According to DFT-HSE06, YLu2AlLa12O4 [Pmm2] (remark: doubtful: it includes the strain energy of another functional's geometry) has an excess enthalpy over a mechanical mixture of Pmma YLuLa₆O₂ and Pmma LuAlLa₆O₂ of 10.77 meV atom⁻¹.